DFT results

rhombohedral Ga7Ag2LaCa2 (R-3m) was studied in PBEsol, where its ΔH_f equals -0.46 eV/atom.
hexagonal Au3Pt2Y3 (P-62m) was studied in BEEF-vdW, where its ΔH_f equals -1.00 eV/atom.